Computed values

PBEsol ΔSCF on r2SCAN+rVV10 geometries run on uncovered (100) face of copper, surface Cu atom (bonded to 8 Cu, and to 2 O of the adsorbate; 0.1 Å above the adsorbate-free surface's top heavy atom; one of 2 alike) beside reacted O3 (split into O (on Cu) and O2 (on Cu)), coverage 0.99 × 10¹⁴ cm⁻² (remark: other products may be lower) finished: Fermi-referenced Cu 2p3/2 XPS binding energy calibrated to a single measured peak = 932.08 eV, Cu 2p3/2 core-level shift with respect to the substrate line = -0.73 eV